Computed values

Bi2Te3, two-dimensional crystal, +2% uniaxial strain along a shortest lattice vector | RPBE+D3 | E_vac − E_CBM: 4.35 eV
GeS2Se2Sn, two-dimensional crystal, +1% uniaxial strain along a shortest lattice vector | DFT (PBEsol) | E_vac − E_CBM: 5.63 eV
Bi3SbTe6, two-dimensional crystal, +1% uniaxial strain along a shortest lattice vector | rev-vdW-DF2 (remark: doubtful) | E_vac − E_CBM: 4.64 eV
S3SeTi2, two-dimensional crystal | DFT (r2SCAN) | E_vac − E_CBM: 5.68 eV
PtSe4Sn, two-dimensional crystal | DFT (r2SCAN) | E_vac − E_CBM: 4.76 eV
HfSeTe, two-dimensional crystal, +2.4% biaxial strain in its plane | RPBE | E_vac − E_CBM: 4.50 eV
MoSeTe, two-dimensional crystal | DFT (PBEsol) (remark: doubtful) | E_vac − E_CBM: 4.15 eV
Mo3SSe3Te2, two-dimensional crystal, -0.5% biaxial strain in its plane | HSE06@PBE (remark: doubtful) | E_vac − E_CBM: 3.37 eV